Calculated properties

bare c(4×4)β-reconstructed GaAs(001) surface, reaction AsH3(g) → AsH2* + H* (dissociative adsorption) at the two atoms of one dimer (bare As and bare As), central member of a block of dimers, supercell area 1.28 nm²
functional: rev-vdW-DF2//r2SCAN+rVV10
remark: r2SCAN+rVV10 missed its lab check on barriers
surface reaction barrier from the adsorbed reactant, E_act: 1.54 eV
ΔE_TS with reactants at infinite separation as reference: 1.30 eV
overall activation energy, largest rise from any state to a later one: 1.54 eV

amorphous SiO₂ with 4.1 OH/nm², functionalized by O-H* + MoOCl₄ → O-MoOCl₃* + HCl, reaction MoOCl3* + H2 → MoHCl3(OH)*, 1.45 nm² supercell
functional: ωB97M-V//r2SCAN+rVV10
remark: not checked against measurements; one patch of a glass that a learned potential made; the slab has a lower form
E_TS − E_IS, with the adsorbed state as initial state (IS): 2.40 eV
ΔE‡ relative to the separated reactants: 2.37 eV
ΔE, separated reactants → adsorbed products: 0.99 eV

2×1 reconstruction of the clean Si(001) surface, reaction H2S(g) → SH* + H* (dissociative adsorption) at the two atoms of one dimer (bare Si and bare Si), 2.36 nm² surface cell
functional: r2SCAN+rVV10
remark: this method missed its lab check on barriers
surface reaction barrier from the adsorbed reactant, E_act: 0.20 eV
ΔE_TS with reactants at infinite separation as reference: -0.81 eV
energy barrier of the reverse step: 1.85 eV

CuCl(110), ligand transfer Cl* + H(Me2amd) → Me2amd* + HCl (Me2amd = N,N'-dimethylacetamidinate), which hands Me2amd to a top Cu atom (originally bonded to 3 Cl), 1.60 nm² cell
functional: HSE06-D3(BJ)//r2SCAN+rVV10
remark: r2SCAN+rVV10 missed its lab check on barriers; a higher saddle may lie on the way; the whole slab distorted, so it may not be the real surface
forward activation barrier starting from the adsorbed reactant: 1.85 eV
saddle-point energy relative to the separated reactants: 0.52 eV
backward barrier from an intermediate: 0.34 eV

clean Cu(111), reaction SiMe2(C2H4CF3)(NMe2) → C7H15F3NSi* + H* (by C-H scission; SiMe2(C2H4CF3)(NMe2) = (dimethylamino)dimethyl(3,3,3-trifluoropropyl)silane), 0.88 nm² supercell
functional: RPBE//r2SCAN+rVV10
remark: r2SCAN+rVV10 missed its lab check on barriers; crowded by its periodic images
E_TS − E_IS, with the adsorbed state as initial state (IS): 0.55 eV
ΔE‡ relative to the separated reactants: 1.55 eV

clean Ge(001)-2×1 with −1.5% in-plane biaxial strain, reaction Ge2H6(g) → GeH3* + GeH3* (dissociative adsorption; the two halves go to facing atoms of two dimer rows) at whichever two nearby dimer atoms give the lowest path (bare Ge and bare Ge), 2.48 nm² surface cell
functional: rev-vdW-DF2//r2SCAN+rVV10
remark: r2SCAN+rVV10 missed its lab check on barriers; a lower path may exist
surface reaction barrier from the adsorbed reactant, E_act: 0.61 eV
ΔE_TS with reactants at infinite separation as reference: 0.13 eV
energy barrier of the reverse step: 1.33 eV
overall activation energy, largest rise from any state to a later one: 0.61 eV

a-Ta₂O₅ slab with 4.7 surface OH per nm², reaction O-H* + MoCl5 → O-MoCl4* + HCl, 1.27 nm² supercell
functional: optB88-vdW//r2SCAN+rVV10
remark: r2SCAN+rVV10 missed its lab check on barriers; a higher saddle may lie on the way; includes a surface proton's move; one patch of a glass that a learned potential made; other bonds change too; the slab has a lower form
E_TS − E_IS, with the adsorbed state as initial state (IS): 0.34 eV

a-Al₂O₃ slab with 7.2 surface OH per nm², reaction Mo(MeCp)(CO)2(NO) → Mo(MeCp)(CO)(NO)* + CO (Mo(MeCp)(CO)2(NO) = dicarbonyl(methylcyclopentadienyl)(nitrosyl)molybdenum), 1.11 nm² supercell
functional: r2SCAN+rVV10
remark: this method missed its lab check on barriers; one patch of a glass that a learned potential made; the slab has a lower form
E_TS − E_IS, with the adsorbed state as initial state (IS): 1.20 eV
ΔE‡ relative to the separated reactants: 0.10 eV

clean Ru(0001), reaction Hf(NMe2)4 → C8H23HfN4* + H* (by C-H scission; Hf(NMe2)4 = tetrakis(dimethylamido)hafnium) at a full inhibitor layer of CF3COOH (bound by CF3COOH → C2O2F3* + ½ H2; 6.3 per nm²), less one molecule per cell,, 1.57 nm² supercell
functional: r2SCAN+rVV10
remark: not checked against measurements; the adsorbed precursor is ionized, so this holds only at about one per cell
E_TS − E_IS, with the adsorbed state as initial state (IS): 0.87 eV

bare TiN(100), reaction [C4H9S]* + Hf(NMe2)4 → NMe2* + [C4H9S]Hf(NMe2)3 (Hf(NMe2)4 = tetrakis(dimethylamido)hafnium) at a full inhibitor layer of butanethiol (bound by BuSH → C4H9S* + ½ H2; 5.6 per nm²), less one molecule per cell,, 1.78 nm² cell
functional: optB88-vdW//r2SCAN+rVV10
remark: not checked against measurements; from a constrained structure, not a true saddle; its electronic state is in doubt; the reference layer relaxed to a lower form
E_TS − E_IS, with the adsorbed state as initial state (IS): 3.51 eV

hydroxylated monoclinic HfO₂(1̄11) surface with terminal and bridging OH densities of 2.3 and 2.3 nm⁻², respectively, reaction O-Hf(NMe2)3* + H2O → O-Hf(NMe2)2(OH)* + HNMe2 (co-reactant's ligand exchange; following O-H* + Hf(NMe2)4 → O-Hf(NMe2)3* + HNMe2; the grafted Hf is bonded to two O of the surface), 1.31 nm² surface cell
functional: ωB97M-V//r2SCAN+rVV10
remark: r2SCAN+rVV10 missed its lab check on barriers; the barrier may be largely the molecule's release from another site
surface reaction barrier from the adsorbed reactant, E_act: 1.54 eV
ΔE_TS with reactants at infinite separation as reference: 0.19 eV
backward barrier from the adsorbed products: 1.13 eV

Ti(0001) with a terrace F density of 0.8 per nm², etch step *TiF3 + *F → TiF4(g) (the Ti is an adatom, and takes F from the terrace), 1.19 nm² surface cell
functional: rev-vdW-DF2//r2SCAN+rVV10
remark: not checked against measurements; a higher saddle may lie on the way; its electronic state is in doubt; r2SCAN+rVV10's magnetism here may be an artefact
ΔE‡: 0.64 eV
backward barrier from the adsorbed product state: 0.16 eV
overall activation energy with desorption included, taken as the largest climb from any state to a later one: 4.09 eV

β-Si₃N₄(0001) (surface groups per nm²: 6.0 Si-H, 6.0 NH), reaction aniline → NHPh* + H* (by N-H scission, opening one of the surface's Si-N bonds), 1.50 nm² supercell
functional: optB88-vdW//r2SCAN+rVV10
remark: r2SCAN+rVV10 missed its lab check on barriers
E_TS − E_IS, with the adsorbed state as initial state (IS): 1.99 eV
ΔE‡ relative to the separated reactants: 1.24 eV

Al₃O₃N in the amorphous state, reaction Al-N + H2O → Al-OH + H-N of one molecule with one Al-N bond, one 1.87 Å bond chosen for a low-energy saddle point, first shell 3 O + 1 N around the attacked Al and 4 Al around the leaving N, whose remaining bonds make angles of 87°, 116° and 129° with that bond
functional: r2SCAN+rVV10
remark: barely checked against measurements; a learned potential made the glass; other bonds change too; probably about 0.2 eV too low, to judge by coupled cluster on molecules; the search is unsure in glasses with a metal; includes the molecule's move from another atom, where it may react more easily; the attacked bond doesn't fully break
transition-state energy above the molecule's lowest state beside the bond: 0.49 eV

amorphous InGaZnO₄ with an areal OH density of 6.9 groups/nm², reaction O-H* + Si(OEt)4 → O-Si(OEt)3* + EtOH (first ligand exchange), 1.16 nm² surface cell
functional: HSE06-D3(BJ)//r2SCAN+rVV10
remark: r2SCAN+rVV10 missed its lab check on barriers; a more strongly bound state lies off this path; one patch of a glass that a learned potential made
surface reaction barrier from the adsorbed reactant, E_act: 0.69 eV

4H-polytype SiC, (0001̄) surface with bilayer steps, remaining dangling bonds terminated by H, reaction CH3* + H* → CH2* + H2(g) (elimination from an adsorbed fragment; the group's H leaves with the other site's H, and its C atom bonds to that site) at an atom of a step's edge and a top atom bonded to it (Si-CH3 and C-H), 2.62 nm² surface cell
functional: ωB97M-V//r2SCAN+rVV10
remark: not checked against measurements
forward reaction barrier, E_a,fwd: 4.96 eV
backward barrier from the adsorbed products: 1.66 eV